DFT results

an isolated slab with 4 metal-atom layers built from bulk ferroelectric Pca21 ZrO2 in the (011) orientation (c-axis polarization, per 38 Å² cell: 1 extra F⁻ on the positive side, 1 F in place of O on the negative side) was studied in r²SCAN+rVV10 (remark: not checked against measurements), where its distance between cation planes 1 and 2, counting from the positively polarised side equals 1.361 angstrom, its distance between cation planes 2 and 3, counting from the positively polarised side equals 2.065 angstrom and its distance between cation planes 3 and 4, counting from the positively polarised side equals 1.559 angstrom.